First-principles data

Task: estimate the r2SCAN ΔSCF on HSE06 geometries result for a Si atom (bonded to 1 H at 1.49 Å and 3 Si at 2.31 to 2.36 Å; 0.9 Å into the Si from the interface) in a stack of model 3 of the SiO2/Si(001) interface (remark: atoms' shifts narrowly missed their lab check; one small model of the interface; the frozen core made Si's shifts 12% too large in test molecules).
Answer: ΔBE(Si 2p) vs. the mean in the Si interior 0.02 eV